DFT results

[DFT (r2SCAN)] La3Cu (#62): volume per atom = 31.5 A^3/atom
[DFT (r2SCAN)] Ti3Si5Ge (#5), under uniaxial strain of -2.25% in the [100] direction, other dimensions fixed: average nearest-neighbour interatomic distance = 2.558 Å, shortest Si–X distance (X in the first shell) = 2.534 Å, distance from Si to its farthest first-shell neighbor = 2.806 Å
[DFT (PBEsol)] TiNb2Ru4Al (#166), -1% (0001) biaxial strain: volume per atom = 14.4 A^3/atom
[DFT (r2SCAN)] SrLaCu2Ge12 (#139), +0.5% (100) biaxial strain: electronic density of states near the Fermi level (within about 0.4 eV) = 0.385 states/eV per atom, total energy per atom referenced to zero strain = 0.159 meV per atom, average in-plane stress (σxx + σyy)/2 (tensile > 0) = 0.373 GPa